{"formula": "clean Ir(111) surface", "case": "surface Ir atom (bonded to 9 Ir, and to I of the adsorbate; level with the adsorbate-free surface's top heavy atom; one of 3 alike) beside reacted HI (split into I (on Ir) and H (on Ir)), coverage = 0.98/nm2", "xc": "r²SCAN on r²SCAN+rVV10 geometries", "remark": "other products may be lower", "Bader charge of Ir (ground state) [e]": -0.06, "Bader charge of Ir (with the core hole, counting its charge) [e]": -0.20}
{"formula": "amorphous InGaZnO4 generated with a cooling rate of 270 K/ps", "case": "O atom (neighbours Ga at 1.86 Å (which has 4 O), Zn at 1.95 Å (4 O), Zn at 2.06 Å (4 O), Ga at 2.20 Å (4 O); 2.41 Å from the defect) at interstitial H (charge -1; as H on metal; nearest metals Ga at 1.6 Å, Zn at 2.3 Å, Zn at 2.5 Å, In at 3.1 Å and Ga at 3.1 Å)", "xc": "LAK ΔSCF on r²SCAN geometries", "remark": "not checked against measurements; a learned potential made the glass; usually not the lowest form at this charge; without the cell's charged background, about 0.2 eV higher per unit of positive charge", "core-level O 1s binding-energy shift (relative to its element's mean in the defect-free film) [eV]": -0.08}
{"formula": "ZB AlN containing 4.17% magnesium and 4.17% zirconium (cation basis)", "case": "zero pressure, one Al44Mg2Zr2N48 SQS", "xc": "PBEsol", "remark": "not checked against measurements", "lattice constant a [Å]": 4.415}
{"formula": "arsenic–gold neutral-atom pair in isolation", "case": "lowest electronic state identified", "xc": "scalar-relativistic r²SCAN", "highest occupied orbital energy (1.4 Å apart) [eV]": -5.35, "highest occupied orbital energy (1.5 Å apart) [eV]": -5.31, "highest occupied orbital energy (1.6 Å apart) [eV]": -5.30, "highest occupied orbital energy (1.8 Å apart) [eV]": -5.36, "highest occupied orbital energy (2 Å apart) [eV]": -5.50, "highest occupied orbital energy (2.2 Å apart) [eV]": -5.66}
{"formula": "dissociation of TaO2(OH) into TaO(OH) and O in the gas phase", "xc": "ωB97M-V//ωB97X-D3(BJ)", "remark": "not checked against measurements; spin-contaminated", "bond dissociation energy at 0 K [eV]": 6.54}
{"formula": "lone tin atom on a free-standing one-layer 1H-MoS2 membrane with a small pore of two neighbouring missing S columns", "xc": "rev-vdW-DF2 on r²SCAN+rVV10 geometries", "remark": "the same calculation in r2SCAN+rVV10 missed its lab check; a lower state that displaces an atom of the sheet isn't counted", "binding energy (at its deepest site, against the free atom, positive if bound) [eV]": 3.54, "energy relative to an adatom on the pristine sheet (at its deepest site) [eV]": -2.33}
{"formula": "gas-phase reaction [YMe3]2 → 2 YMe3", "xc": "a collision-limit estimate on ωB97M(2)//PBE0-D3(BJ)", "remark": "not checked against measurements", "log10 of an upper bound on the high-pressure rate constant in s⁻¹ (200 °C)": -5.8, "log10 of an upper bound on the high-pressure rate constant in s⁻¹ (300 °C)": -1.4, "log10 of an upper bound on the high-pressure rate constant in s⁻¹ (400 °C)": 1.6}
{"formula": "monoclinic ZrO2", "sg": "#14", "case": "Al on the Zr site, total magnetic moment 2 μB for q = +1 and 1 μB for q = 0", "xc": "HSE06", "remark": "the same atoms are lower as another defect; from an extrapolated curve; such values missed their lab check", "relaxation energy (charge +1, from the geometry of charge 0) [eV]": 1.02, "Huang Rhys factor (charge +1, from the geometry of charge 0)": 24}
{"formula": "amorphous mixed oxide of indium, gallium and zinc in the atomic proportions 1:1:2", "case": "O atom (neighbours Ga at 1.89 Å (which has 4 O), Zn at 1.97 Å (5 O), Zn at 2.06 Å (4 O), In at 2.63 Å (6 O); 2.02 Å from the defect) at an O vacancy (charge +2; the missing O was bonded to 2 In and 2 Zn; nearest metals Zn at 2.0 Å, In at 2.4 Å, In at 2.4 Å, Zn at 3.0 Å and Ga at 3.4 Å), broadened by 1 eV, energy scale aligned to the experimental peak of ZnO", "xc": "LAK with a full core hole on r²SCAN geometries", "remark": "such values missed their lab check; a learned potential made the glass; includes a lasting rearrangement of the glass", "onset of the O K-edge absorption (where the cross-section reaches 0.25 Mb) [eV]": 531.59, "centroid of the O K-edge absorption (over 528 to 548 eV) [eV]": 538.27, "peak energy of the O K-edge absorption (1st of 3 peaks) [eV]": 532.6, "peak energy of the O K-edge absorption (2nd of 3 peaks) [eV]": 535.4, "peak energy of the O K-edge absorption (3rd of 3 peaks) [eV]": 541.9}
{"formula": "CoCp2 adsorbed on 4H-SiC(0001), with one OH on each top Si atom", "case": "coverage 1.02 per nm², intact", "xc": "RPBE-D3//r²SCAN+rVV10", "remark": "not checked against measurements; the gap nearly closes, so it's sensitive to the cell and method; an idealized termination", "adsorption energy (negative if bound) [eV]": -0.52}
{"formula": "2H-MoS2 (P63/mmc) with As on 6.25% of the S sites (2.3×10²¹ cm⁻³)", "case": "bulk layered crystal, periodic array of neutral dopants, at the undoped r2SCAN+rVV10 lattice, no spin-orbit coupling", "xc": "TASK on r²SCAN+rVV10 geometries", "remark": "the same calculation in HSE06 missed its lab check; the band edge that is followed isn't the host's outermost in this method", "calculated change in the band gap on doping (between the host-like band edges) [eV]": -0.218}
{"formula": "AlRu", "sg": "#221", "case": "Sb on the Ru site", "xc": "PBEsol + defect scattering theory", "remark": "not checked against measurements", "residual resistivity in the dilute limit [μΩ cm per at.%]": 8.44}
{"formula": "amorphous TiO2 with 4.1×10¹⁴ OH/cm²", "case": "reaction HfCl4 → HfCl4* (between the inhibitors) at a full inhibitor layer of 3-hexyne (bound by hexyne + H* → C6H11*; 2.7 per nm²), supercell area 1.46 nm², p_gas = 10 Pa", "xc": "transition-state theory on optB88-vdW//r²SCAN+rVV10", "remark": "not checked against measurements; a lower path may exist; from a constrained structure, not a true saddle; one patch of a glass that a learned potential made; the top may be a constrained point on the way into the layer; with estimated vibrations", "log10 of the net rate per site in s⁻¹, ignoring competing reactions (150 °C)": -5.3, "log10 of the net rate per site in s⁻¹, ignoring competing reactions (250 °C)": -1.7, "log10 of the net rate per site in s⁻¹, ignoring competing reactions (350 °C)": 0.3}
{"formula": "anatase TiO2 with 4 interstitial H and 1 Ti vacancy in 16 formula units", "case": "lowest-energy arrangement identified, zero stress, space group P-4", "xc": "r²SCAN+rVV10", "remark": "not checked against measurements", "shortest lattice constant [Å]": 3.773, "middle lattice constant [Å]": 3.773, "longest lattice constant [Å]": 9.562, "volume per formula unit [Å³]": 34.03, "largest displacement from an ideal site [Å]": 0.79}
{"formula": "(Pb + Ta)-doped rutile TiO2 (8-f.u. cell, Ti sites substituted with 1 Pb and 2 Ta)", "case": "lowest-energy configuration found, relaxed to zero stress, space group Cm, parent rutile axes with a ≤ b", "xc": "PBEsol", "remark": "not checked against measurements; undoped rutile TiO2 comes out much too soft; includes local shifts around the defects", "mean polar displacement of Ti along a [Å]": 0.124, "mean polar displacement of Ti along b [Å]": 0.124, "mean polar displacement of Ti along c [Å]": 0.060}
{"formula": "CH3C + O → CH2C + OH reaction with all species adsorbed on Mo(111)", "xc": "rev-vdW-DF2", "C-H distance in the transition state (breaking bond) [Å]": 1.40, "H-O distance in the transition state (forming bond) [Å]": 1.25, "magnitude of the transition state's imaginary frequency (rigid slab) [cm-1]": 1538, "net Bader charge on the adsorbate in the transition state [e]": -1.86, "zero-point correction to the forward barrier [eV]": -0.13}
{"formula": "AlH2(N(CH3)2) adsorbed on Al/Sc-terminated Al3Sc(111)", "xc": "optB88-vdW//rev-vdW-DF2", "remark": "the same calculation in rev-vdW-DF2 missed its lab check", "adsorption energy (negative if bound) [eV]": -2.07, "formation energy (against Al(s), CH4(g), NH3(g) and H2(g)) [eV]": 0.09}
{"formula": "gaseous GaH(OH2)", "case": "name: aquahydridogallium", "xc": "ωB97M-V without VV10//ωB97X-D3(BJ)", "remark": "not checked against measurements", "mean static electronic polarizability [Å³]": 7.79}
{"formula": "amorphous Ga2O3", "case": "Ga atom (bonded to 5 O; 3.71 Å from the defect) at an O vacancy holding one H (charge -1; as H on metal; the missing O was bonded to 3 Ga; nearest metals Ga at 1.7 Å, Ga at 1.8 Å, Ga at 2.5 Å, Ga at 3.0 Å and Ga at 3.7 Å)", "xc": "r²SCAN", "remark": "such values missed their lab check; a learned potential made the glass; metals trap two of the electrons, and in HSE06 such forms are almost never as stable as charge +1", "quadrupole coupling C_Q of ⁷¹Ga [MHz]": 10.2, "field-gradient asymmetry η": 0.57}
{"formula": "amorphous mixed oxide of indium, gallium and zinc in the atomic proportions 5:1:3", "case": "O atom (bonded to 2 In, 1 Ga and 1 Zn; 3.43 Å from the defect) at interstitial H (charge +1; as a hydroxyl; nearest metals Zn at 2.3 Å, In at 2.6 Å, In at 2.7 Å, In at 2.7 Å and Zn at 3.0 Å)", "xc": "r²SCAN", "remark": "such values missed their lab check; a learned potential made the glass", "quadrupole coupling C_Q of ¹⁷O [MHz]": -1.79, "field-gradient asymmetry η": 0.42}
{"formula": "VSi2", "sg": "#180", "case": "stoichiometric composition", "xc": "PBEsol + transition-state theory with r²SCAN vibrations", "remark": "the same calculation in r2SCAN missed its lab check on diffusion in compounds; leaves out a mechanism that could be faster; a lower path may exist", "Arrhenius activation energy at 300 °C of the net-transport (not tracer) diffusivity of whole formula units (in the basal plane) [eV]": 6.93, "log10 of the net-transport (not tracer) diffusivity of whole formula units in cm²/s at 100 °C (in the basal plane)": -91.5, "log10 of the net-transport (not tracer) diffusivity of whole formula units in cm²/s at 300 °C (in the basal plane)": -58.9, "log10 of the net-transport (not tracer) diffusivity of whole formula units in cm²/s at 400 °C (in the basal plane)": -49.8}
{"formula": "wurtzite AlN with 16.7% Ga and 16.7% Gd on the cation sublattice", "case": "zero pressure, one Al32Ga8Gd8N48 SQS", "xc": "r²SCAN", "static permittivity perpendicular to c (at fixed strain)": 9.80, "static permittivity along c (at fixed strain)": 11.63}
{"formula": "aqueous-phase scission of the silicon–nitrogen bond in Si(NH2)3-NHCH3 (a molecular model for SiCN) by HF", "case": "3 additional explicit water molecules, 1 M etchant, associative mechanism", "xc": "LC-ωPBE-D3(BJ)/SMD//B3LYP-D4", "remark": "this method missed its lab check; the change with temperature is unreliable; ωB97M-V's Si-N barriers are far below those from measured etch rates", "log10 of the Eyring rate per bond in s⁻¹ (80 °C, 1 mol/L of etchant)": 8.3}
{"formula": "TaN", "sg": "#187", "case": "H at a vacancy trap on the Ta sublattice, H coordinated by 2 Ta and 4 N, vacancy formation energy included, H referenced to H2 gas and removed Ta to elemental Ta", "xc": "PBEsol on rescaled r²SCAN geometries", "remark": "not checked against measurements", "solution energy (without zero-point energy) [eV]": 3.29, "solution energy (with zero-point energy from r2SCAN) [eV]": 3.43}